Computed values

With DFT-PBEsol, we obtain for the tungsten oxide WO₃ (Pm3̄m) (+2.4% biaxial (001) strain at constant perpendicular cell length) a calculated band gap of 0.42 eV. Experiment gives unstrained WO3 (P21/c) a band gap of 2.7 eV.